DFT results

hexagonal SnNbScC in P6̄m2, no. 187 by r2SCAN => Vzz at the Sc nucleus 1.45 ×10²¹ V/m², Sc quadrupolar asymmetry parameter ηQ 0.00, Sc quadrupolar coupling constant CQ (absolute value) 7.73 MHz, highest pure quadrupole resonance frequency of scandium 1.66 MHz, Vzz at the Nb nucleus 2.57 ×10²¹ V/m², Nb quadrupolar asymmetry parameter ηQ 0.00
CrRh2Cu in P4/mmm by r2SCAN => Vzz at the Cu nucleus -0.54 ×10²¹ V/m², Cu quadrupolar asymmetry parameter ηQ 0.00, Cu quadrupolar coupling constant CQ (absolute value) 2.90 MHz, highest pure quadrupole resonance frequency of copper 1.45 MHz
monoclinic MnNaRbI₄ in P2₁/m, no. 11 by r2SCAN+U+rVV10 => Vzz at the Rb nucleus -2.05 ×10²¹ V/m², Rb quadrupolar asymmetry parameter ηQ 0.01, Rb quadrupolar coupling constant CQ (absolute value) 6.62 MHz, highest pure quadrupole resonance frequency of rubidium 3.31 MHz, Vzz at the Na nucleus -0.55 ×10²¹ V/m², Na quadrupolar asymmetry parameter ηQ 0.14
orthorhombic Al₂Pb₂Si₂O₉ in Pbcn, no. 60 by r2SCAN => Vzz at the Pb nucleus 27.1 ×10²¹ V/m², Pb quadrupolar asymmetry parameter ηQ 0.33, Vzz at the Si nucleus 2.54 ×10²¹ V/m², Si quadrupolar asymmetry parameter ηQ 0.25
orthorhombic AuPClF₃ in Pnma, no. 62 by r2SCAN+rVV10 => Vzz at the P nucleus -12.4 ×10²¹ V/m², P quadrupolar asymmetry parameter ηQ 0.01, Vzz at the Cl nucleus 15.7 ×10²¹ V/m², Cl quadrupolar asymmetry parameter ηQ 0.02, Cl quadrupolar coupling constant CQ (absolute value) 31.1 MHz, highest pure quadrupole resonance frequency of chlorine 15.5 MHz
monoclinic FeBAs₂O₆ in C2/c, no. 15 by r2SCAN+U+rVV10 => Vzz at the As nucleus -25.2 ×10²¹ V/m², As quadrupolar asymmetry parameter ηQ 0.10, As quadrupolar coupling constant CQ (absolute value) 189 MHz, highest pure quadrupole resonance frequency of arsenic 94.8 MHz
monoclinic Pt₃NiTi in C2/m, no. 12 by r2SCAN => Vzz at the Ti nucleus 1.28 ×10²¹ V/m², Ti quadrupolar asymmetry parameter ηQ 0.24, Ti quadrupolar coupling constant CQ (absolute value) 7.63 MHz, highest pure quadrupole resonance frequency of titanium 1.63 MHz, Vzz at the Ni nucleus 3.32 ×10²¹ V/m², Ni quadrupolar asymmetry parameter ηQ 0.58
tetragonal ZnAu₂Pd in I4/mmm, no. 139 by r2SCAN => Vzz at the Pd nucleus -6.14 ×10²¹ V/m², Pd quadrupolar asymmetry parameter ηQ 0.67, Pd quadrupolar coupling constant CQ (absolute value) 97.9 MHz, highest pure quadrupole resonance frequency of palladium 27.4 MHz, Vzz at the Zn nucleus -0.18 ×10²¹ V/m², Zn quadrupolar asymmetry parameter ηQ 0.00
tetragonal TcThAsN in P4/nmm, no. 129 by r2SCAN => Vzz at the N nucleus 0.76 ×10²¹ V/m², N quadrupolar asymmetry parameter ηQ 0.00, N quadrupolar coupling constant CQ (absolute value) 0.374 MHz, highest pure quadrupole resonance frequency of nitrogen 0.281 MHz
tetragonal AlCo₂Ti₃ in P4/mmm, no. 123 by r2SCAN => Vzz at the Co nucleus 0.86 ×10²¹ V/m², Co quadrupolar asymmetry parameter ηQ 0.00, Co quadrupolar coupling constant CQ (absolute value) 8.70 MHz, highest pure quadrupole resonance frequency of cobalt 1.86 MHz, Vzz at the Al nucleus -0.70 ×10²¹ V/m², Al quadrupolar asymmetry parameter ηQ 0.00
orthorhombic Ti₂ICl₅ in Amm2, no. 38 by r2SCAN+U+rVV10 => Vzz at the Ti nucleus -9.43 ×10²¹ V/m², Ti quadrupolar asymmetry parameter ηQ 0.12, Ti quadrupolar coupling constant CQ (absolute value) 56.3 MHz, highest pure quadrupole resonance frequency of titanium 12.1 MHz, Vzz at the I nucleus -25.2 ×10²¹ V/m², I quadrupolar asymmetry parameter ηQ 0.78
orthorhombic Sn₄Pd₂Ce in Cmcm, no. 63 by r2SCAN => Vzz at the Pd nucleus -0.90 ×10²¹ V/m², Pd quadrupolar asymmetry parameter ηQ 0.90, Pd quadrupolar coupling constant CQ (absolute value) 14.3 MHz, highest pure quadrupole resonance frequency of palladium 3.84 MHz